amorphous Ga-Zn oxide (Ga:Zn = 1:1), Ga atom (bonded to 4 O; 1.73 Å from the defect) at an O vacancy (charge +2; the missing O was bonded to 2 Ga and 1 Zn; nearest metals Ga at 1.7 Å, Ga at 2.0 Å, Zn at 2.3 Å, Ga at 2.6 Å and Ga at 2.7 Å)
functional: HSE06 on r2SCAN geometries
remark: such values missed their lab check; a learned potential made the glass
⁷¹Ga quadrupolar coupling constant C_Q: 17.2 MHz

clean Ag(111), ordered monolayer of the carboxylic acid C3H6O2 (R-COOH → RCOO* + ½ H2, R = ethyl), grafting density 5.56 molecules/nm², 2 per simulation cell
functional: optB88-vdW on rev-vdW-DF2 geometries
remark: not checked against measurements; noisy by about 0.05 eV
work function of the surface without the monolayer: 4.79 eV

tetragonal MoB
functional: r²SCAN
remark: not checked against measurements
Mo-s fraction of the projected DOS at the Fermi energy: 1 %
Mo p contribution to the projected density of states at the Fermi level: 1 %
Mo d contribution to the projected density of states at the Fermi level: 86 %
B-s fraction of the projected DOS at the Fermi energy: 1 %
B p contribution to the projected density of states at the Fermi level: 12 %

tetragonal PbTiO3 (P4mm, No. 99), substitutional Mn impurity at the Pb site, Δμ_i = 0 for all elements, relative to the elemental phases
functional: r2SCAN with HSE06 band edges
remark: not checked against measurements
defect formation energy E^f for a mid-gap Fermi level: -0.86 eV
most stable charge state with the Fermi level at midgap: 1 e

amorphous 1:1:2 indium-gallium-zinc oxide, O atom (bonded to 1 In, 1 Ga and 2 Zn at 1.87 to 2.31 Å), melt-quench model no. 8, without defects
functional: r²SCAN
remark: such values missed their lab check; a learned potential made the glass
C_Q(¹⁷O): 3.53 MHz
quadrupolar asymmetry parameter η_Q: 0.16

an O vacancy near the interface of amorphous HfO2 on amorphous In2O3, 5.4 Å into the amorphous HfO2 from interface 1, at a site bonded to 2 Hf
functional: HISS
remark: one site in one model; one charge is only metastable; a nearby site is lower; a lower state of another sort isn't counted; not converged with the cell's size; a lower structure may be missing; the same calculation in HSE06 missed its lab check
(+2/+1) charge transition level above the VBM of amorphous In2O3: 4.09 eV
(+2/0) charge transition level above the VBM of amorphous In2O3: 3.79 eV

β-ZrF4(-111) surface, ligand transfer F* + TiCl4 → Cl* + TiFCl3, which hands Cl to a top Zr atom (originally bonded to 6 F), cell area 1.80 nm²
functional: transition-state theory on rev-vdW-DF2//r2SCAN+rVV10
remark: r2SCAN+rVV10 missed its lab check on barriers; a higher saddle may lie on the way; the products lie above the transition state
common logarithm of the reaction frequency per free site in s⁻¹ at 150 °C, gas supplied at 1 Torr: 0.5
common logarithm of the reaction frequency per free site in s⁻¹ at 250 °C, gas supplied at 1 Torr: 0.6
common logarithm of the reaction frequency per free site in s⁻¹ at 350 °C, gas supplied at 1 Torr: 0.6
lg(k/s⁻¹) at 150 °C, reactant already adsorbed: 8.7
lg(k/s⁻¹) at 250 °C, reactant already adsorbed: 9.3
lg(k/s⁻¹) at 350 °C, reactant already adsorbed: 9.8

wurtzite AlN, C-Ga pair (C_N–Ga_Al), charge +1, spin 1, about C1 symmetry, nucleus: Ga with 3 N at 1.90 to 1.94 Å and 1 C at 2.00 Å, part of the defect, 2.0 Å from the atom with the most spin
functional: HSE06
remark: the isotropic part lacks core polarization
A_iso(⁶⁹Ga): -81.0 MHz
Ga-69 dipolar hyperfine constant A_dip (A∥ = A_iso + 2A_dip): 10.5 MHz

initially bare α-Al2O3(0001), after replacing 7.3 O per nm² by 2 F each, 1.37 nm² cell
functional: r2SCAN+rVV10
remark: a rebuilt layer, which a real surface needn't reach
q_Al from Bader analysis before modification, averaged over surface Al that will bond to 2 added F: 2.58 e
post-modification mean Bader charge of surface Al bound to 2 added F: 2.61 e
mean Al–O back-bond length before modification, for back bonds that stay intact, surface Al bonded to 2 of the added F: 1.834 Å
d_bb(Al–O), mean over intact back bonds, after modification, surface Al bonded to 2 added F: 1.875 Å

amorphous InGaZnO4 with 6.9 OH/nm², band of the O-H stretch of hydrogen-bonded OH bonded to two Zn (one mode per cell) at the reacting site after the step O-H* + O-WF5* → (O)2WF4* + HF (earlier: WF6 binds at O-H and loses F as HF), simulation cell of 1.2 nm²
functional: r2SCAN+rVV10
remark: not checked against measurements; one small patch, and a learned potential made the glass; the product may have lower forms
out-of-plane IR intensity per cell: 100 km/mol

C diffusion into the Mo(111) surface, C at 1.9 at./nm², from its strongest binding site on the surface to its strongest within 2.15 Å below it
functional: r2SCAN+rVV10 + harmonic transition-state theory on rescaled rev-vdW-DF2 geometries and vibrations
remark: the same calculation in rev-vdW-DF2 missed its lab check
common logarithm of the first-order rate constant (s⁻¹) at 200 °C: -13.8
common logarithm of the first-order rate constant (s⁻¹) at 300 °C: -9.1
common logarithm of the first-order rate constant (s⁻¹) at 400 °C: -5.9

the gas-phase dissociative electron attachment e⁻ + VH(vinyl)3 → V(vinyl)3⁻ (rearranged) + H
functional: B2GP-PLYP-D3(BJ)//ωB97X-D3(BJ)
remark: not checked against measurements
thermodynamic threshold energy at 0 K: 0.95 eV